Computed values

We ran PET-OMat-S (machine-learned potential) on Ca4N2ClI (space group R-3m) and found that its E$_{form}$ is -1.45 eV/atom.